First-principles data

According to r2SCAN, Sr2InAg4Ga3 (P-4m2) has a formation energy from the elements of -0.32 eV/atom.

At the PET-OMat-S (machine-learned potential) level, cubic Nb-Co-Cu compound NbCoCu4 (F-43m) shows a formation energy from the elements of 0.10 eV/atom.

According to r2SCAN, tetragonal ruthenium nickel palladium silicide (Ru2NiPdSi2) (P4/mmm) has a formation energy from the elements of -0.30 eV/atom.

At the r2SCAN level, rhombohedral Pt-Pd-Ga compound PtPd3Ga4 (R3) shows a formation energy from the elements of -0.68 eV/atom.

At the MACE-MPA-0 (machine-learned potential) level, SiGeS4 (P1) shows a formation energy from the elements of -0.48 eV/atom.

At the PBEsol level, In3AlP2Sb2 (Amm2) shows a formation energy from the elements of -0.12 eV/atom.

At the r²SCAN+D3(BJ) level, rhombohedral copper rhodium fluoride (Cu2RhF6) (R-3) shows a formation energy from the elements of -1.55 eV/atom.

According to HSE06, tetragonal Sr-Au-Bi compound SrAuBi (I4_1md) (remark: doubtful: it includes the strain energy of another functional's geometry) has a formation energy from the elements of -0.73 eV/atom.

At the r2SCAN level, trigonal Sn3Zn2CdSe3Te3 (P31m) shows a formation energy from the elements of -0.46 eV/atom.

At the r2SCAN level, Co3FeNi2 (P3m1) (remark: doubtful: it includes the strain energy of another functional's geometry) shows a formation energy from the elements of 0.01 eV/atom.

According to r2SCAN, SrCa2As2 (P-3m1) has a formation energy from the elements of -1.41 eV/atom.

According to r2SCAN, tetragonal hafnium zirconium molybdenum silicide (HfZr4MoSi4) (P4/m) has a formation energy from the elements of -0.88 eV/atom.